ZrPd8 (I4/mmm)
functional: DFT-PBEsol
C33: 248.8 GPa
C44: 99.31 GPa
isotropic Poisson ratio (VRH): 0.344
polycrystalline longitudinal sound velocity: 5.005 km/s
shear sound speed (polycrystalline): 2.441 km/s
Θ_D (elastic): 330.7 K

BiGaCl6 (R-3)
functional: DFT (r2SCAN)
C33: 60.40 GPa
C44: 27.50 GPa
isotropic Poisson ratio (VRH): 0.238
polycrystalline longitudinal sound velocity: 3.664 km/s
shear sound speed (polycrystalline): 2.148 km/s
Θ_D (elastic): 242.4 K

K5AuAs2 (R-3m)
functional: DFT (r2SCAN)
C33: 53.71 GPa
C44: 3.88 GPa
isotropic Poisson ratio (VRH): 0.326
polycrystalline longitudinal sound velocity: 3.016 km/s
shear sound speed (polycrystalline): 1.532 km/s
Θ_D (elastic): 161.3 K

Zr2AlO (P6_3/mmc), using the Ti2AlO cell parameters
functional: DFT (r2SCAN)
C33: 479.1 GPa
C44: 211.7 GPa
isotropic Poisson ratio (VRH): 0.331
polycrystalline longitudinal sound velocity: 8.268 km/s
shear sound speed (polycrystalline): 4.160 km/s
Θ_D (elastic): 593.7 K

TiAgGe2 (P4/nmm)
functional: hybrid DFT (HSE06)
C33: 164.4 GPa
C44: 62.56 GPa
isotropic Poisson ratio (VRH): 0.281
polycrystalline longitudinal sound velocity: 5.088 km/s
shear sound speed (polycrystalline): 2.807 km/s
Θ_D (elastic): 366.0 K

C4Cl3CoO4Ge (R3)
functional: HSE06+D3(BJ)
C33: 19.92 GPa
C44: 4.17 GPa
isotropic Poisson ratio (VRH): 0.310

Ru3IrNiAl5 (P4mm)
functional: DFT (r2SCAN)
C33: 371.9 GPa
C44: 125.7 GPa
isotropic Poisson ratio (VRH): 0.265
polycrystalline longitudinal sound velocity: 6.536 km/s
shear sound speed (polycrystalline): 3.695 km/s
Θ_D (elastic): 520.2 K

La2ZrO2 (I4/mmm)
functional: hybrid DFT (HSE06)
C33: 57.35 GPa
C44: 14.85 GPa
isotropic Poisson ratio (VRH): 0.284
polycrystalline longitudinal sound velocity: 3.876 km/s
shear sound speed (polycrystalline): 2.130 km/s
Θ_D (elastic): 237.9 K

Mg6CuGa2 (P-62m)
functional: DFT-PBEsol
C33: 64.47 GPa
C44: 26.28 GPa
isotropic Poisson ratio (VRH): 0.274
polycrystalline longitudinal sound velocity: 5.076 km/s
shear sound speed (polycrystalline): 2.832 km/s
Θ_D (elastic): 352.7 K

K2CeF6 (P-62m)
functional: DFT (r2SCAN)
C33: 125.8 GPa
C44: 17.63 GPa
isotropic Poisson ratio (VRH): 0.307
polycrystalline longitudinal sound velocity: 4.482 km/s
shear sound speed (polycrystalline): 2.366 km/s
Θ_D (elastic): 318.2 K

Ti5CoSi2 (P-4m2)
functional: DFT-PBEsol
C33: 329.8 GPa
C44: 39.40 GPa
isotropic Poisson ratio (VRH): 0.333
polycrystalline longitudinal sound velocity: 6.621 km/s
shear sound speed (polycrystalline): 3.310 km/s
Θ_D (elastic): 458.9 K

Ni2S3 (R-3)
functional: DFT-PBEsol
C33: 95.80 GPa
C44: 32.23 GPa
isotropic Poisson ratio (VRH): 0.309
polycrystalline longitudinal sound velocity: 5.421 km/s
shear sound speed (polycrystalline): 2.852 km/s
Θ_D (elastic): 390.1 K

Sc2S2Se (R-3m)
functional: HSE06+D3
C33: 29.61 GPa
C44: 5.14 GPa
isotropic Poisson ratio (VRH): 0.268

La4Al2O (I4/mmm), using the La4In2O cell parameters
functional: DFT (r2SCAN)
C33: 61.71 GPa
C44: 19.33 GPa
isotropic Poisson ratio (VRH): 0.270
polycrystalline longitudinal sound velocity: 4.056 km/s
shear sound speed (polycrystalline): 2.276 km/s
Θ_D (elastic): 241.9 K

YScS (P4/nmm)
functional: DFT-PBEsol
C33: 163.8 GPa
C44: 63.69 GPa
isotropic Poisson ratio (VRH): 0.227
polycrystalline longitudinal sound velocity: 5.872 km/s
shear sound speed (polycrystalline): 3.490 km/s
Θ_D (elastic): 429.2 K

TaCo2Al5 (I4/mmm), pressure: 6 GPa
functional: DFT (r2SCAN)
C33: 302.1 GPa
C44: 140.4 GPa
isotropic Poisson ratio (VRH): 0.217
polycrystalline longitudinal sound velocity: 7.206 km/s
shear sound speed (polycrystalline): 4.334 km/s
Θ_D (elastic): 606.5 K

COS (R3m)
functional: HSE06+D3
C33: 21.59 GPa
C44: 1.51 GPa
isotropic Poisson ratio (VRH): 0.272

CaZnGa3 (I-4m2)
functional: DFT-PBEsol
C33: 147.2 GPa
C44: 43.42 GPa
isotropic Poisson ratio (VRH): 0.245
polycrystalline longitudinal sound velocity: 4.553 km/s
shear sound speed (polycrystalline): 2.647 km/s
Θ_D (elastic): 329.2 K

TlSbF6 (R-3m), C2/m symmetry prior to optimization
functional: DFT-PBEsol
C33: 33.91 GPa
C44: 5.13 GPa
relative energy vs. the R-3m polymorph: 0.03 meV per atom
isotropic Poisson ratio (VRH): 0.334
polycrystalline longitudinal sound velocity: 2.300 km/s
shear sound speed (polycrystalline): 1.148 km/s

Ta8Ru3Cu5 (P4mm)
functional: DFT (r2SCAN)
C33: 291.4 GPa
C44: 106.7 GPa
isotropic Poisson ratio (VRH): 0.333
polycrystalline longitudinal sound velocity: 4.870 km/s
shear sound speed (polycrystalline): 2.435 km/s
Θ_D (elastic): 327.8 K

Hf4Mo (R-3m)
functional: SG4
C33: 247.3 GPa
C44: 39.97 GPa
isotropic Poisson ratio (VRH): 0.325
polycrystalline longitudinal sound velocity: 3.831 km/s
shear sound speed (polycrystalline): 1.950 km/s
Θ_D (elastic): 239.5 K

PdPbF6 (R-3m)
functional: DFT (r2SCAN)
C33: 151.0 GPa
C44: 25.58 GPa
isotropic Poisson ratio (VRH): 0.358
polycrystalline longitudinal sound velocity: 3.872 km/s
shear sound speed (polycrystalline): 1.820 km/s
Θ_D (elastic): 257.2 K

ScB6As7 (R3), using the AlB6As7 cell parameters
functional: DFT (r2SCAN)
C33: 265.0 GPa
C44: 44.97 GPa
isotropic Poisson ratio (VRH): 0.330
polycrystalline longitudinal sound velocity: 6.269 km/s
shear sound speed (polycrystalline): 3.157 km/s
Θ_D (elastic): 428.3 K

ScAl6GaN8 (P3m1)
functional: DFT (r2SCAN)
C33: 358.4 GPa
C44: 68.72 GPa
isotropic Poisson ratio (VRH): 0.290
polycrystalline longitudinal sound velocity: 9.452 km/s
shear sound speed (polycrystalline): 5.142 km/s
Θ_D (elastic): 767.9 K

CsZn4P2As (P4/mmm)
functional: DFT (r2SCAN)
C33: 60.73 GPa
C44: 21.35 GPa
isotropic Poisson ratio (VRH): 0.241
polycrystalline longitudinal sound velocity: 3.939 km/s
shear sound speed (polycrystalline): 2.300 km/s
Θ_D (elastic): 270.9 K

CdIn2O4 (R3m)
functional: hybrid DFT (HSE06)
C33: 230.6 GPa
C44: 43.26 GPa
isotropic Poisson ratio (VRH): 0.347
polycrystalline longitudinal sound velocity: 5.563 km/s
shear sound speed (polycrystalline): 2.694 km/s
Θ_D (elastic): 375.4 K

TaWSSe3 (P-3m1), pressure: 8 GPa
functional: r2SCAN+D3(BJ)
C33: 164.5 GPa
C44: 29.56 GPa
isotropic Poisson ratio (VRH): 0.279

Zr2Au2C (R-3m), on the lattice of Ti2Au2C
functional: DFT (r2SCAN)
C33: 483.2 GPa
C44: 118.2 GPa
isotropic Poisson ratio (VRH): 0.358
polycrystalline longitudinal sound velocity: 5.374 km/s
shear sound speed (polycrystalline): 2.530 km/s
Θ_D (elastic): 346.1 K

Ta2GeSeTe (P3m1)
functional: rev-vdW-DF2
C33: 63.75 GPa
C44: 16.27 GPa
isotropic Poisson ratio (VRH): 0.268

Sc3C2 (P-3m1)
functional: DFT-PBEsol
C33: 86.57 GPa
C44: 14.40 GPa
isotropic Poisson ratio (VRH): 0.277

CoIrGeSi3 (R3m)
functional: DFT (r2SCAN)
C33: 216.9 GPa
C44: 77.48 GPa
isotropic Poisson ratio (VRH): 0.343
polycrystalline longitudinal sound velocity: 5.576 km/s
shear sound speed (polycrystalline): 2.728 km/s
Θ_D (elastic): 375.1 K

NaCdF3 (R3c)
functional: DFT (LDA)
C33: 67.89 GPa
C44: 20.35 GPa
isotropic Poisson ratio (VRH): 0.376
polycrystalline longitudinal sound velocity: 4.394 km/s
shear sound speed (polycrystalline): 1.962 km/s
Θ_D (elastic): 278.5 K